Simulation summary

We ran MS-B86bl on Ni₃Cu₃MoTa (space group No. 187) (1/1 SL) and found that its density of states within about 0.4 eV of the Fermi level is 1.021 states/eV per atom.
When Hf2O (space group P-3m1) is calculated with DFT (LDA), the density of states within about 0.4 eV of the Fermi level is 0.272 states/eV per atom.